First-principles data

According to HSEsol, a N substitutional on O (N_{O}) (site 1 of 3) in Ta2O5 [Cmmm] (site fraction 1/20) has a calculated energy separation between the highest filled and lowest empty states of 2.099 eV, a net spin magnetic moment per cell of 1 μ_B and a maximum local spin moment of 0.634 μ_B.

According to r²SCAN, a neutral Ru vacancy (V_{Ru}) in marcasite-type RuAs2 (24 atoms per supercell) has a calculated energy separation between the highest filled and lowest empty states of 0.024 eV.

According to DFT-LDA, a neutral As vacancy (V_{As}) (site 1 of 2) in In3As2Sb [P3m1] (24 atoms per supercell) has a calculated energy separation between the highest filled and lowest empty states of 0.000 eV.

At the GFN1-xTB (tight binding) level, a neutral Se vacancy (V_{Se}) (site 5 of 7) in W4SSe7 [Pm] (24 atoms per supercell) (remark: doubtful: it relaxed to a cell whose proportions differ from the given one's by over 8%) shows a calculated energy separation between the highest filled and lowest empty states of 0.167 eV.

According to r²SCAN, a Si substitutional on As (Si_{As}) (next to 1 Al, 1 As and 2 Ga) in GaAlAs2 [P2/m] (site fraction 1/16) has a calculated energy separation between the highest filled and lowest empty states of 0.000 eV.

At the GFN1-xTB (tight binding) level, C substituting for Ge in zinc-blende SiGe [F-43m] (3.7% C) shows a calculated energy separation between the highest filled and lowest empty states of 0.115 eV.

At the WC level, a Sn substitutional on As (Sn_{As}) (next to 3 Ga and 1 In) in InGaPAs [P3m1] (with 25% tin) shows a calculated energy separation between the highest filled and lowest empty states of 0.000 eV.

According to PBE+D3(BJ), a Sb substitutional on Se (Sb_{Se}) in Ga2TeSe [P6_3mc] (site fraction 1/8) (remark: doubtful: the moment doesn't fit the electron count, so bands are partly filled on this k-mesh) has a calculated energy separation between the highest filled and lowest empty states of 0.000 eV.

At the PBEsol+U level, a vanadium substitutional on Hf in a sheet of HfSTe (with 25% vanadium and +2% equibiaxial strain in the sheet plane) (remark: doubtful: the moment doesn't fit the electron count, so bands are partly filled on this k-mesh) shows a calculated energy separation between the highest filled and lowest empty states of 0.000 eV and a calculated width of the largest electronic gap close to EF of 0.384 eV.

At the r²SCAN level, neutral interstitial Al (Al_{i}) in InAlPAs [Pm] (24 atoms per supercell) shows a calculated energy separation between the highest filled and lowest empty states of 0.000 eV.

At the GGA-PBE level, an O substitutional on As (O_{As}) (site 2 of 4) in Ge3As4 [P31c] (site fraction 1/16) shows a calculated energy separation between the highest filled and lowest empty states of 0.000 eV.

According to HSE06+D3(BJ)-ATM, a vanadium substitutional on Ge (5-fold site) in GeO2 [C2/m] (site fraction 1/12) has a calculated energy separation between the highest filled and lowest empty states of 2.753 eV, a net spin magnetic moment per cell of 1 μ_B and a maximum local spin moment of 0.718 μ_B.

According to GGA-PBE, neutral interstitial Sn (Sn_{i}) in SnSi3 [P3m1] (36 atoms per supercell) has a calculated energy separation between the highest filled and lowest empty states of 0.000 eV.

At the HSEsol level, V substituting for Ti in Pb2ZrTiO6 [P4mm] (1 in 4) shows a calculated energy separation between the highest filled and lowest empty states of 2.881 eV, a net spin magnetic moment per cell of 1 μ_B and a maximum local spin moment of 0.718 μ_B.

According to GGA-PBEsol, a neutral As vacancy (V_{As}) (site 2 of 5) in In7P2As5 [R3m] (42 atoms per supercell) (remark: doubtful: the moment doesn't fit the electron count, so bands are partly filled on this k-mesh) has a calculated energy separation between the highest filled and lowest empty states of 0.000 eV.

At the GGA-PBE level, Al substituting for Cd (next to 4 S) in HgCd2S2Se [P3m1] (1 in 8) shows a calculated energy separation between the highest filled and lowest empty states of 0.000 eV.

According to rev-vdW-DF2, In5P4As [Cm] has a calculated energy separation between the highest filled and lowest empty states of 0.171 eV.

According to GGA-PBE, Pb substituting for In (site 2 of 2) in In2Ga3AlN6 [P3m1] (1 in 8) has a calculated energy separation between the highest filled and lowest empty states of 0.000 eV.

At the GGA-PBEsol level, a S substitutional on N (S_{N}) (next to 3 Mg and 1 Sn) in MgSnN2 [R3m] (site fraction 1/14) shows a calculated energy separation between the highest filled and lowest empty states of 0.000 eV.

At the rev-vdW-DF2 level, Bi3SbTe6 [R3m] shows a calculated energy separation between the highest filled and lowest empty states of 0.182 eV.

According to PW91, a Se substitutional on P (Se_{P}) (next to 4 B) in B3AlP4 [P-4m2] (with 25% selenium) has a calculated energy separation between the highest filled and lowest empty states of 0.000 eV.

At the DFT-LDA level, a neutral Al-on-S antisite defect (Al_{S}) in Al4Se3S [Cm] (32 atoms per supercell) shows a calculated energy separation between the highest filled and lowest empty states of 0.039 eV.

At the HSE06@PBE level, a Ru substitutional on Mo (Ru_{Mo}) in a sheet of WMoO4 (site fraction 1/6) shows a calculated energy separation between the highest filled and lowest empty states of 1.404 eV.

At the HSE06@PBE level, a C substitutional on N (C_{N}) (next to 3 Hf) in Hf3Ge3N8 [R3] (with 6.25% carbon) shows a calculated energy separation between the highest filled and lowest empty states of 1.513 eV.